Computed values

## scheelite-type BaMoO₄ (No. 88), Na substitutional on Ba (NaBa), on 1 of 4 sublattice sites
PBEsol results
total magnetization of the cell: 1 Bohr magnetons
highest spin magnetic moment among all atomic sites: 0.082 Bohr magnetons

## Ti3Ru3Ni2Al2 (Amm2), (010) surface, 8.3 Å film
PBEsol results
near-Fermi-level density of states (DOS, window half-width ≈ 0.2 eV): 0.711 states/eV per atom

## Cs2CuBrCl6 (I4/mmm), (100) surface, 3.7 Å film
HSE06 results
calculated band gap: 1.36 eV

## TaNbRu₄Rh₂ (No. 25), neutral Nb vacancy defect (VNb), periodic cell with 32 atoms
HSE06 results
near-Fermi-level density of states (DOS, window half-width ≈ 0.4 eV): 0.772 states/eV per atom

## ThCr2Si2-type BaRu₂As₂(101) surface (No. 139), d_slab = 3.9 Å
r2SCAN results
ionization potential: 4.31 eV

## Ti6Bi2N (P-3m1), (0001) surface, 9.6 Å film
r²SCAN+rVV10+SOC results
γ_surf: 1.74 J m-2

## Fe₂Ir₃RhPt₃ (No. 8)
LDA results
remark: not the ground state
total magnetic moment per atom: 0.59 μB per atom

## Sc₂ZrNiCu₂Al₂Ga (No. 38)
HSE06 results
near-Fermi-level density of states (DOS, window half-width ≈ 0.4 eV): 0.397 states/eV per atom
mixing enthalpy with respect to Amm2 Sc₂ZrNiCu₂Al₃ and Amm2 Sc₂ZrNiCu₂Ga₃: -1.212 meV atom⁻¹

## In₅GaTe₄Se₂ (No. 156), neutral Te vacancy defect (VTe) (site 4 of 4), periodic cell with 36 atoms
HSE06 results
near-Fermi-level density of states (DOS, window half-width ≈ 0.4 eV): 0.294 states/eV per atom

## V₂GaC (No. 194), Sc substitutional on Ga (Sc_Ga), on 1 of 8 sublattice sites
HISS results
near-Fermi-level density of states (DOS, window half-width ≈ 0.4 eV): 0.420 states/eV per atom

## Ti4Mo3 (R-3m)
SevenNet-l3i5 (machine-learned potential) results
volume: 16.1 Å3/atom

## AuAg₄Al(010) surface (No. 65), d_slab = 12.5 Å
WC results
near-Fermi-level density of states (DOS, window half-width ≈ 0.2 eV): 0.298 states/eV per atom

## CsNbP2O8 (C2/m), F substituting for O (site 1 of 3), 1 in 24
PBEsol results
total magnetization of the cell: 1 Bohr magnetons
highest spin magnetic moment among all atomic sites: 0.182 Bohr magnetons

## BaPdGe (P213), (110) surface, 14.3 Å film
TASK results
near-Fermi-level density of states (DOS, window half-width ≈ 0.2 eV): 0.282 states/eV per atom

## Co2Pd3Ni4 (C2/m), (110) surface, 10.2 Å film
HSE06 results
workfunction: 4.30 eV

## MnRh₃Zn₄ (No. 123)
PBEsol results
near-Fermi-level density of states (DOS, window half-width ≈ 0.4 eV): 0.597 states/eV per atom
spin polarization near the Fermi level: -15.41 %
highest spin magnetic moment among all atomic sites: 3.192 Bohr magnetons

## MgVO3 (Cmcm), Sc substituting for V, 1 in 8
PBEsol+U results
total magnetization of the cell: 5.999 Bohr magnetons
highest spin magnetic moment among all atomic sites: 1.052 Bohr magnetons

## TaAs (I41md), W substituting for Ta, 1 in 18
TM results
remark: doubtful: it includes the strain energy of another functional's geometry
substitutional energy: 1.33 eV

## Ba₂ZrMnO₆ (No. 225)
HSE06 results
remark: not the ground state
calculated band gap: 3.06 eV

## Sc₂Sn (No. 129)
r2SCAN results
lattice parameter a: 4.278 Å
lattice parameter c: 7.835 Å
D_calc: 4.833 g cm⁻³
average nearest-neighbor distance: 3.003 Å
average distance from Sn to its 9 nearest neighbors: 3.051 Å

## Mg3La4Sc (P4/mmm), (110) surface, 11.0 Å film
PET-OMat-S (machine-learned potential) results
γ_surf: 0.66 J m-2

## H2PbAlO2F3 (P-1), N substituting for O (3-fold site), 1 in 8
HISS results
remark: doubtful: the result may have an error that comes from the set-up or the analysis
highest spin magnetic moment among all atomic sites: 0.280 Bohr magnetons

## MoCoGe (No. 62)
SevenNet-l3i5 (machine-learned potential) results
remark: without LO-TO splitting
highest phonon wavenumber at q = 0 (without LO–TO splitting): 294 cm^-1

## ScIrAl₂(001) surface (No. 63), d_slab = 7.0 Å
TM results
remark: doubtful: it includes the strain energy of another functional's geometry
γ_surf: 1.95 J m-2

## Ti₂Pt₃S₅Se₅ (No. 8), 2D form, 1L
HSE06+D3(BJ) results
remark: doubtful: the cells may differ in a second way, such as a distortion that only some of them made, so their differences needn't come from the stated change
calculated band gap: 1.34 eV

## Cd₆S₅Se (No. 21)
Stillinger-Weber (force field) results
θ_D from elastic constants: 316.2 K

## AlAsO₄ (No. 4)
HISS results
calculated band gap: 7.41 eV

## Ti₂Al₂Hf₂C₅ (No. 166), B substitutional on C (BC) (5-fold site), on 1 of 15 sublattice sites
LDA results
remark: doubtful: it includes the strain energy of another functional's geometry
substitutional energy: 1.78 eV

## La₄Cu₆ZnCdSn₈ (No. 121)
PET-MAD-S 1.6 (machine-learned potential) results
transverse wave speed c_T in a polycrystalline solid: 1.724 km/s
θ_D from elastic constants: 206.1 K

## Ru₄Ir (No. 166), neutral N interstitial defect (Nᵢ), periodic cell with 35 atoms
r²SCAN-L results
near-Fermi-level density of states (DOS, window half-width ≈ 0.4 eV): 0.961 states/eV per atom

## ScZr₈, (001)-oriented slab, thickness of about 9 Å, with substitution of the outermost Sc by Hf
r2SCAN results
workfunction: 3.83 eV

## Co₂Sb₃ (No. 167)
r2SCAN results
lattice parameter a: 6.484 Å
lattice parameter c: 15.72 Å